First-principles data

[HISS] oxygen-vacancy–nitrogen complex near the interface of an amorphous SiO2 film on amorphous InGaZnO4, a-InGaZnO4 side of interface 1, d = 0.8 Å (remark: one site in one model; includes a wider rearrangement of the stack; not checked against measurements): E_bind of N (isolated-atom reference, positive = stable against loss of the atom), same charge +1 with and without the atom = 4.15 eV
[r2SCAN] oxygen-vacancy–nitrogen complex near the interface of an amorphous Al2O3 film on amorphous InGaZnO4, a-Al2O3 side of interface 2, d = 5.1 Å (remark: one site in one model; includes a wider rearrangement of the stack; a lower structure may be missing; the defect moves or rebonds away from this site; an unsure charge correction; not checked against measurements): nitrogen binding energy (positive when bound, relative to the free atom) for EF at the top of the valence band of amorphous InGaZnO4 = 4.97 eV
[r2SCAN] a regular As-As bond with added N near the interface of Al2O3 on As-terminated In0.5Ga0.5As(001), 1.2 Å into the In0.5Ga0.5As from interface 1, the upper As-terminated (001) face of In0.5Ga0.5As against Al2O3 (remark: one site in one model; not checked against measurements): Eb vs. free N atom (EF = EV of In0.5Ga0.5As, positive when bound) = 3.56 eV, binding energy relative to an isolated N atom with the Fermi level at midgap of In0.5Ga0.5As (positive = bound) = 3.66 eV, N binding energy Eb (free-atom reference, positive if bound, EF at the In0.5Ga0.5As CBM) = 3.75 eV
[r2SCAN] Si-Si + N complex at a regular bond near the SiO2/Si(001) interface, a-SiO2 side of interface 2, d = 0.2 Å (remark: one site in one model; the defect moves or rebonds away from this site; not checked against measurements): binding energy Eb with respect to a free N atom (EF at the Si VBM, Eb > 0 if bound) = 5.46 eV
[HISS] V_O–N complex near the o-Hf0.5Zr0.5O2(100)/a-Al2O3 interface, a-Al2O3 side of interface 1, d = 0.7 Å (remark: one site in one model; a lower structure may be missing; the passivant doesn't stay bonded at the defect; not checked against measurements): binding energy (positive if bound) relative to a free N atom (Fermi level at the VBM of orthorhombic Hf0.5Zr0.5O2) = 7.23 eV
[HISS] N-decorated O vacancy near the Al2O3 interface on the Ga-terminated GaAs(001) surface, 0.1 Å into the amorphous Al2O3 from interface 1, the upper cation-terminated (001) face of GaAs against Al2O3 (remark: one site in one model; not checked against measurements): E_bind of N (isolated-atom reference, positive = stable against loss of the atom), same charge -1 with and without the atom = 7.28 eV
[HISS] oxygen-vacancy–nitrogen complex near the interface of an amorphous ZrO2 film on amorphous Al2O3, a-Al2O3 side of interface 1, d = 0.1 Å (remark: one site in one model; the defect moves or rebonds away from this site; not checked against measurements): E_bind of N (isolated-atom reference, positive = stable against loss of the atom), same charge +1 with and without the atom = 3.72 eV
[HISS] an O vacancy with added N near the interface of amorphous Al2O3 on monolayer MoS2, 1.5 Å into the amorphous Al2O3 from interface 1 (remark: one site in one model; includes a wider rearrangement of the stack; a lower structure may be missing; not checked against measurements): Eb relative to an isolated N atom (positive if bound), EF at midgap of monolayer MoS2 = 1.73 eV, E_bind (free N atom reference, >0 = bound), EF = E_CBM of single-layer MoS2 = 3.87 eV
[r2SCAN] an O vacancy with added N near the interface of orthorhombic Hf0.5Zr0.5O2(100) on amorphous SiO2, 0.7 Å into the orthorhombic Hf0.5Zr0.5O2 from interface 1 (remark: one site in one model; a lower state of another sort isn't counted; the defect moves or rebonds away from this site; includes a wider rearrangement of the stack; its depth differs with its charge; not checked against measurements): binding energy (positive if bound) relative to a free N atom (Fermi level at the VBM of orthorhombic Hf0.5Zr0.5O2) = 5.83 eV